Mn3Fe4 (Fmm2), Co_Mn center (next to 2 Fe and 6 Mn), 8.33% Co-doped
functional: DFT (PBEsol)
remark: doubtful
density of states N(E) averaged over approximately EF ± 0.4 eV: 1.260 states/eV per atom
spin polarisation near the Fermi level: 39.55 %
cell spin magnetic moment: 45.41 Bohr magnetons
maximum atom-resolved spin moment: 2.277 Bohr magnetons